Computed values

* pristine Ir(111), ordered monolayer of the carboxylic acid C12H24O2 (R-COOH → RCOO* + ½ H2, R = undecyl), packing density 4.49 molecules/nm², 2 per supercell: rev-vdW-DF2 (remark: this kind of calculation missed its lab check; such tilts were far too large) mean tilt of the tails from the surface normal 39.5 degrees
* bare tetragonal SrTiO3(001), SrO-ended, ordered monolayer of the carboxylic acid C7H6O2 (R-COOH → RCOO* + H*, R = phenyl, H* on a surface anion), packing density 2.2 molecules/nm², 2 per supercell: rev-vdW-DF2 (remark: this kind of calculation missed its lab check; such tilts were far too large) mean tilt of the tails from the surface normal 63.5 degrees
* pristine Ni(111), ordered monolayer of the amine C6H7N (R-NH2 → RNH2*, R = phenyl), packing density 3.85 molecules/nm², 2 per supercell: rev-vdW-DF2 (remark: this kind of calculation missed its lab check; such tilts were far too large) mean tilt of the tails from the surface normal 40 degrees
* uncoated GaN(10-10) substrate, ordered monolayer of the phosphonic acid C11H23O3P (R-PO(OH)2 → RPO3H* + H*, R = undec-10-enyl, H* on a surface anion), packing density 2.43 molecules/nm², 2 per supercell: rev-vdW-DF2 (remark: this kind of calculation missed its lab check; such tilts were far too large; protons moved, so the layer isn't quite the equation's product) mean tilt of the tails from the surface normal 63.5 degrees